{"formula": "intermetallic Hf2RuCu", "sg": "P4/mmm", "xc": "DFT (r2SCAN)", "second-order elastic constant C11 [GPa]": 276, "second-order elastic constant C12 [GPa]": 126, "second-order elastic constant C13 [GPa]": 121, "second-order elastic constant C33 [GPa]": 227, "second-order elastic constant C44 [GPa]": 68.4, "second-order elastic constant C66 [GPa]": 73.9}
{"formula": "calcium scandium fluoride Ca2ScF7", "sg": "P2_1/c", "xc": "DFT (r2SCAN)", "second-order elastic constant C11 [GPa]": 114, "second-order elastic constant C12 [GPa]": 57.1, "second-order elastic constant C13 [GPa]": 52.3, "second-order elastic constant C22 [GPa]": 144, "second-order elastic constant C23 [GPa]": 75.5, "second-order elastic constant C33 [GPa]": 147}
{"formula": "Ba2CuO4", "sg": "I4/mmm", "xc": "DFT (r2SCAN)", "second-order elastic constant C11 [GPa]": 177, "second-order elastic constant C12 [GPa]": 70.6, "second-order elastic constant C13 [GPa]": 57.5, "second-order elastic constant C33 [GPa]": 168, "second-order elastic constant C44 [GPa]": 35.0, "second-order elastic constant C66 [GPa]": 62.8}
{"formula": "lanthanum indium nitride La2InN", "sg": "Cmcm", "xc": "DFT (r2SCAN)", "second-order elastic constant C44 [GPa]": 40.9, "second-order elastic constant C55 [GPa]": 43.6, "second-order elastic constant C66 [GPa]": 12.6}
{"formula": "indium chromium bromide InCrBr3", "sg": "P2_1/c", "xc": "r2SCAN+U+rVV10", "second-order elastic constant C11 [GPa]": 30.9, "second-order elastic constant C12 [GPa]": 12.3, "second-order elastic constant C13 [GPa]": 17.2, "second-order elastic constant C22 [GPa]": 33.7, "second-order elastic constant C23 [GPa]": 13.5, "second-order elastic constant C33 [GPa]": 26.1}
{"formula": "niobium nitride Nb4N5", "sg": "I4/m", "xc": "DFT (r2SCAN)", "second-order elastic constant C16 [GPa]": -48.2}
{"formula": "Nb5W5Mo2", "sg": "C2/m", "xc": "DFT (r2SCAN)", "second-order elastic constant C46 [GPa]": 1.0}
{"formula": "C8H9N3O", "sg": "P-1", "xc": "r2SCAN+rVV10", "second-order elastic constant C45 [GPa]": 1.0, "second-order elastic constant C46 [GPa]": 0.8, "second-order elastic constant C56 [GPa]": -0.9}